Calculated properties

Task: estimate the DFT-r2SCAN result for SrBi3 (I4/mmm).
Answer: magnetization M 0.00 μ_B/atom